Calculated properties

With GGA-PBEsol, we obtain for TaNb2MoC4 [P1] (P1 order) (remark: doubtful: the cells may differ in a second way, such as a distortion that only some of them made, so their differences needn't come from the stated change) a D(E) averaged from about 0.4 eV below to about 0.4 eV above E_F of 0.321 states/eV per atom and an energy per atom referenced to the C2/m atomic arrangement of -4.479 meV per atom.
Calculations on Ba3ScSn2O9 [P-3m1] with TM yield a D(E) averaged from about 0.4 eV below to about 0.4 eV above E_F of 0.618 states/eV per atom.
With r²SCAN, we obtain for orthorhombic Ru6Cd5P [Immm, no. 71] (at 5 gigapascals) a D(E) averaged from about 0.4 eV below to about 0.4 eV above E_F of 0.791 states/eV per atom, a degree of spin polarisation around E_F of -19.23 % and a maximum spin magnetic moment on a single atom of 1.126 Bohr magnetons.
Calculations on monoclinic In5Te6 [C2/m, no. 12] with r²SCAN yield a D(E) averaged from about 0.4 eV below to about 0.4 eV above E_F of 0.296 states/eV per atom, a Hill-averaged shear modulus G_H of 21.81 GPa, an E_VRH of 55.34 GPa, a Hill-averaged Poisson ratio of 0.269, a polycrystalline longitudinal sound velocity of 3.258 km s⁻¹ and a speed of sound (shear waves, polycrystal) of 1.832 km s⁻¹.
With GGA-PBEsol, we obtain for monoclinic CdHg7Te8 [C2/m, no. 12] a D(E) averaged from about 0.4 eV below to about 0.4 eV above E_F of 0.496 states/eV per atom.
Calculations on rhombohedral Y3Co7Au2 [R-3m, no. 166] with HSE yield a D(E) averaged from about 0.4 eV below to about 0.4 eV above E_F of 0.369 states/eV per atom, a degree of spin polarisation around E_F of 8.01 % and a maximum spin magnetic moment on a single atom of 2.018 Bohr magnetons.
With r²SCAN, we obtain for orthorhombic Ag13In3 [Amm2, no. 38] a D(E) averaged from about 0.4 eV below to about 0.4 eV above E_F of 0.284 states/eV per atom.
With HSE, we obtain for MgPd2Zn [P4/mmm] (P4/mmm order with 33% unlike pairs) (remark: doubtful: the k-mesh, or the interpolation on it, may be too coarse) a D(E) averaged from about 0.4 eV below to about 0.4 eV above E_F of 0.286 states/eV per atom.
With TM, we obtain for tetragonal Mg8Ag6AlSn [I4/mmm, no. 139] a D(E) averaged from about 0.4 eV below to about 0.4 eV above E_F of 0.311 states/eV per atom.
Calculations on orthorhombic LaNi3PtAl6 [Amm2, no. 38] (lattice parameters set to LaNi3PtGa6 values) with HSE yield a D(E) averaged from about 0.4 eV below to about 0.4 eV above E_F of 0.338 states/eV per atom.
With DFT-LDA, we obtain for C12H12Br4CuN2 [P-1] (remark: doubtful: a missing or small moment may come from starting with too little spin, or none) a D(E) averaged from about 0.4 eV below to about 0.4 eV above E_F of 0.096 states/eV per atom.
Calculations on Mn3Co4Ga [P4/mmm] with r²SCAN yield a D(E) averaged from about 0.4 eV below to about 0.4 eV above E_F of 0.763 states/eV per atom, a degree of spin polarisation around E_F of 38.39 % and a maximum spin magnetic moment on a single atom of 3.141 Bohr magnetons.
With r²SCAN, we obtain for hexagonal YNi4B [P6/mmm, no. 191] (at 10 gigapascals) a D(E) averaged from about 0.4 eV below to about 0.4 eV above E_F of 0.515 states/eV per atom.
Calculations on ZrMnPt2 [Pmmm] (-1% biaxial strain in the (001) plane) with r²SCAN (remark: not the ground state) yield a D(E) averaged from about 0.4 eV below to about 0.4 eV above E_F of 0.728 states/eV per atom and a maximum spin magnetic moment on a single atom of 3.377 Bohr magnetons.
Calculations on Cu2CdGeTe4 [Ama2] with SOGGA11 yield a D(E) averaged from about 0.4 eV below to about 0.4 eV above E_F of 0.402 states/eV per atom.
Calculations on tetragonal Zr4RhGa [P4/mcc, no. 124] (lattice parameters set to Zr4CoGa values) with r²SCAN yield a D(E) averaged from about 0.4 eV below to about 0.4 eV above E_F of 1.112 states/eV per atom.